G0W0@ωB97X-D3(BJ)//ωB97X-D3(BJ) predicts that gaseous AcOnBu (name: butyl acetate) has a binding energy of the occupied level numbered 1 from the HOMO, degenerate sets counted once of 10.6 eV, a binding energy of the occupied level numbered 2 from the HOMO, degenerate sets counted once of 11.2 eV, a binding energy of the occupied level numbered 3 from the HOMO, degenerate sets counted once of 12.1 eV, a binding energy of the occupied level numbered 4 from the HOMO, degenerate sets counted once of 12.2 eV, a binding energy of the occupied level numbered 5 from the HOMO, degenerate sets counted once of 12.4 eV and a binding energy of the occupied level numbered 6 from the HOMO, degenerate sets counted once of 13.0 eV. G0W0@ωB97X-D3(BJ)//ωB97X-D3(BJ) gives gaseous CuI2 (name: copper diiodide) (remark: not checked against measurements) a binding energy of the occupied level numbered 1 from the HOMO, degenerate sets counted once of 9.3 eV, a binding energy of the occupied level numbered 2 from the HOMO, degenerate sets counted once of 9.5 eV, a binding energy of the occupied level numbered 3 from the HOMO, degenerate sets counted once of 9.7 eV, a binding energy of the occupied level numbered 4 from the HOMO, degenerate sets counted once of 10.0 eV, a binding energy of the occupied level numbered 5 from the HOMO, degenerate sets counted once of 10.2 eV and a binding energy of the occupied level numbered 6 from the HOMO, degenerate sets counted once of 10.5 eV.